{"formula": "FeNi3Pd4", "sg": "C2/m", "xc": "r²SCAN", "states at the Fermi level [per eV per atom]": 0.91}